DFT results

Formula	Case	Method	Remark	E_B(Mg 2p3/2) (adsorbate-free surface E_vac = 0, calibrated to one experimental line) [eV]
bare monoclinic ZrO2(-111)	Mg atom (bonded to 3 C, and to 3 O of the surface) of intact adsorbed MgCp2, coverage 0.75 per nm²	r²SCAN ΔSCF on r²SCAN+rVV10 geometries	its lab check passed, but had no case like this; partly dissociated, with a bond stretched by over 18%; its calibration, in a metal, may not carry over	55.22